Crystal & Symmetry & System & Functional & Remark & Result & expt. \\
\hline
Ga$_{6}$P$_{2}$AsSb$_{3}$ & Pmm2 & at the lattice parameters of In$_{6}$P$_{2}$AsSb$_{3}$ & PBEsol & - & calculated bandgap 0.00 eV & - \\
ordered BaHf$_{0.5}$Zr$_{0.5}$O$_{3}$ & P4/mmm & - & PBEsol & - & unit-cell parameter a 4.172 angstrom; c-axis lattice parameter 8.347 angstrom; density 7.319 g/cm3; nearest-neighbor distance averaged over all atoms 2.254 angstrom & - \\
RuSe$_{2}$ & P6$_{3}$/mmc & - & PBE+D3(BJ) & - & density 7.307 g/cm3; nearest-neighbor distance averaged over all atoms 2.491 angstrom; unit-cell parameter a 3.409 angstrom; c-axis lattice parameter 11.70 angstrom; smallest separation between any ruthenium atom and another atom 2.491 angstrom & RuSe2 (pyrite, Pa-3): density = 8.25 g/cm³ \\
BiGaN$_{2}$ & R-3m & - & WC & - & density of states within about 0.2 eV of the Fermi energy 0.073 states/eV per atom & - \\
ZrS$_{2}$ & - & 2D sheet, at the lattice parameters of ZrSe$_{2}$ & PBEsol & without LO-TO splitting & highest optical phonon frequency at Γ 320 cm^-1 & - \\
CuGaCd & Pmmm & -0.75% (001) biaxial strain & PBEsol & - & unit-cell parameter a 2.753 angstrom; b-axis length 4.090 angstrom; c-axis lattice parameter 4.633 angstrom; density 7.821 g/cm3; nearest-neighbor distance averaged over all atoms 2.542 angstrom; shortest Cu–neighbor distance in the first coordination shell 2.465 angstrom & - \\
CuInSn & Cm & - & SevenNet-l3i5 (machine-learned potential) & doubtful & Hill-averaged shear modulus G$_{H}$ 5.20 GPa; Hill-averaged Young's modulus 15.10 GPa; Poisson's ratio (Hill) 0.453; longitudinal sound velocity v$_{l}$ (polycrystalline) 2.881 km/s; polycrystalline shear wave velocity 0.841 km/s; θ$_{D}$ from the mean sound velocity 101.3 K & - \\
rock salt GaP & Fm-3m & - & PBE & - & density of states within about 0.2 eV of the Fermi energy 0.561 states/eV per atom; average Fermi velocity 8.125 10⁵ m/s; energy difference ΔE with respect to the zincblende phase 402.8 meV atom⁻¹ & - \\